A Zn atom (bonded to 4 O; 3.41 Å from the defect) at an O vacancy holding two H (charge 0; as two H on metals; the missing O was bonded to 1 In and 3 Zn; nearest metals In at 2.0 Å, Zn at 2.1 Å, Zn at 2.1 Å, Zn at 2.3 Å and In at 3.3 Å) in amorphous In-Zn-O with In:Zn = 1:3 was studied in LAK on r2SCAN geometries (remark: such values missed their lab check; a learned potential made the glass), where its C_Q (e²qQ/h) of ⁶⁷Zn equals 9.9 MHz. Within HSE06 on r2SCAN geometries, a Zn atom (bonded to 4 O at 1.88 to 2.10 Å) in amorphous Ga-Zn-O with Ga:Zn = 1:5 (defect-free, quenched sample 7) (remark: such values missed their lab check; a learned potential made the glass) is found to have a C_Q (e²qQ/h) of ⁶⁷Zn of -24.9 MHz. Within r²SCAN, a Zn atom (bonded to 4 O; 3.32 Å from the defect) at interstitial H (charge -1; as H on metal; nearest metals In at 1.9 Å, In at 2.0 Å, Zn at 2.8 Å, In at 2.9 Å and Zn at 3.1 Å) in amorphous In-Zn oxide (In:Zn = 1:2) (remark: such values missed their lab check; a learned potential made the glass; usually not the lowest form at this charge) is found to have a C_Q (e²qQ/h) of ⁶⁷Zn of -20.4 MHz and an asymmetry parameter η of the electric field gradient tensor of 0.88. Within HSE06 on r2SCAN geometries, a Zn atom (bonded to 4 O; 3.32 Å from the defect) at an O vacancy (charge 0; the missing O was bonded to 1 In and 3 Zn; nearest metals Zn at 1.6 Å, Zn at 2.1 Å, Zn at 2.3 Å, In at 2.6 Å and Zn at 3.3 Å) in amorphous In-Zn-O with In:Zn = 1:5 (remark: such values missed their lab check; a learned potential made the glass) is found to have a C_Q (e²qQ/h) of ⁶⁷Zn of 20.9 MHz. A Zn atom (bonded to 4 O; 3.48 Å from the defect) at an O vacancy holding one H (charge -1; as H on metal; the missing O was bonded to 1 Ga and 2 Zn; nearest metals Zn at 1.6 Å, Ga at 1.7 Å, Zn at 2.1 Å, Zn at 3.2 Å and Ga at 3.3 Å) in a-InGaZnO (In:Ga:Zn = 1:1:2) was studied in r²SCAN (remark: such values missed their lab check; a learned potential made the glass; it may ionize in a larger cell; metals trap two of the electrons, and in HSE06 such forms are almost never as stable as charge +1), where its C_Q (e²qQ/h) of ⁶⁷Zn equals 13.8 MHz and its asymmetry parameter η of the electric field gradient tensor equals 0.82. Within r²SCAN, a Zn atom (bonded to 5 O; 3.38 Å from the defect) at an O vacancy holding one H (charge -1; as H on metal; the missing O was bonded to 2 In and 2 Zn; nearest metals Zn at 1.7 Å, In at 1.8 Å, Zn at 2.0 Å, In at 2.4 Å and In at 3.5 Å) in a-InGaZnO (In:Ga:Zn = 2:1:3) (remark: such values missed their lab check; a learned potential made the glass; it may ionize in a larger cell; metals trap two of the electrons, and in HSE06 such forms are almost never as stable as charge +1) is found to have a C_Q (e²qQ/h) of ⁶⁷Zn of -15.8 MHz and an asymmetry parameter η of the electric field gradient tensor of 0.66. A Zn atom (bonded to 5 O at 1.96 to 2.42 Å) in amorphous Ga-Zn-O with Ga:Zn = 1:2 (defect-free, quenched sample 7) was studied in r²SCAN (remark: such values missed their lab check; a learned potential made the glass), where its C_Q (e²qQ/h) of ⁶⁷Zn equals -13.9 MHz and its asymmetry parameter η of the electric field gradient tensor equals 0.80. A Zn atom (bonded to 4 O; 3.49 Å from the defect) at an O vacancy holding one H (charge -1; as H on metal; the missing O was bonded to 2 Ga and 1 Zn; nearest metals Ga at 1.2 Å, Ga at 1.7 Å, Zn at 2.7 Å, Ga at 3.5 Å and Zn at 3.6 Å) in amorphous Ga-Zn-O with Ga:Zn = 1:1 was studied in HSE06 on r2SCAN geometries (remark: such values missed their lab check; a learned potential made the glass; metals trap two of the electrons), where its C_Q (e²qQ/h) of ⁶⁷Zn equals 18.0 MHz.